Simulation summary

When InAl$_{5}$As$_{5}$Sb in Cm is calculated with r²SCAN, the lattice constant a is 15.31 Å, the lattice constant b is 4.114 Å and the lattice constant c is 9.821 Å.

When a Si$_{P}$ center (site 4 of 4) in In$_{7}$P$_{4}$As$_{3}$ in P1 (1 in 8) is calculated with r²SCAN, the lattice constant a is 4.244 Å, the lattice constant b is 9.515 Å, the lattice constant c is 10.37 Å, the mean distance from the doped site to its 4 nearest neighbours is 2.566 Å and the change in volume per atom is 0.541 %.

When Hf substituting for Er in ErMn2Si2 in I4/mmm (1 in 5) is calculated with PBEsol, the lattice constant a is 3.801 Å, the lattice constant c is 10.18 Å, the mean distance from the doped site to its 16 nearest neighbours is 3.049 Å and the change in volume per atom is -1.866 %.

When Mn substituting for Pd (site 2 of 2) in D024 TiPd3 in P63/mmc (1 in 36) is calculated with r²SCAN, the lattice constant a is 5.513 Å, the lattice constant c is 9.003 Å, the mean distance from the doped site to its 12 nearest neighbours is 2.759 Å and the change in volume per atom is 0.188 %.